formula; space group; system; method; remark; result; experiment
TiAu3Zn2; No. 123; -; PET-OMat-S (machine-learned potential); -; volume per atom 16.6 Å^3/atom; -
CoAgCu5(11-20) slab; No. 160; film 6.5 angstroms in thickness; PBEsol; doubtful; N(E) within ~0.2 eV of EF 0.552 states/eV per atom; -
HfZr5P2As2; No. 8; -; r2SCAN; -; "N(E) within ~0.4 eV of EF 0.544 states/eV per atom; ΔH_mix relative to Hf3PAs (Cmcm) and Zr3PAs (Cmcm) 3.790 meV/atom"; -
TiS3; No. 11; substitutional Cr on the S site (Cr_S) (site 3 of 3), 1 in every 24 substituted; r²SCAN+rVV10; -; "lattice parameter along the a axis 5.131 angstrom; lattice constant b 3.376 angstrom; length of lattice vector c 8.702 angstrom; mean dopant–neighbour distance over the 4 closest atoms 2.267 angstrom; ΔV_atom/V_atom 0.345 %"; -
Heusler DyPd2In(110) slab; -; film 4.7 angstroms in thickness; GAM; doubtful; N(E) within ~0.2 eV of EF 2.636 states/eV per atom; -
ordered Cs0.5Li0.5I; No. 129; -; PBEsol+SOC; -; "single-crystal elastic constant C13 3.51 GPa; single-crystal elastic constant C33 24.48 GPa; single-crystal elastic constant C44 2.81 GPa; Poisson's ratio (Hill) 0.367"; -
K2NaCdF6(100) slab; No. 87; film 9.0 angstroms in thickness; r2SCAN; -; specific surface energy 0.43 J/m^2; -
Zr6CoSi2; No. 157; substitutional Pt on the Co site (Pt_Co), 1 in every 6 substituted; r²SCAN+rVV10; -; N(E) within ~0.4 eV of EF 0.978 states/eV per atom; -
YScPd2; Fm-3m; (110) surface, 7.1 Å film; PBEsol; -; N(E) within ~0.2 eV of EF 0.673 states/eV per atom; -
Y6Cu18ZnGa11; No. 155; -; r2SCAN; -; N(E) within ~0.4 eV of EF 0.437 states/eV per atom; -
Ti2WB2; No. 127; -; TM; -; N(E) within ~0.2 eV of EF 0.456 states/eV per atom; -
MgScCo4B4; No. 123; neutral antisite Co on the B sublattice (Co_B) (site 2 of 2), supercell size: 40 atoms, reference: pure elements; PBEsol; -; ΔEf 2.32 eV; -
Nb8Mo; No. 139; -; r2SCAN; -; N(E) within ~0.2 eV of EF 1.295 states/eV per atom; -
Ba2RuRhGe2; No. 115; -; PBEsol; doubtful; length of lattice vector c 8.294 angstrom; -
PdAl; No. 198; -; r2SCAN; -; lattice parameter along the a axis 4.865 angstrom; a = 4.867 Å (FeSi type (B20), high-temperature phase)
rock-salt NbC; Fm-3m; -; PBEsol; -; lattice parameter along the a axis 4.448 angstrom; a = 4.449 Å (cubic close-packed)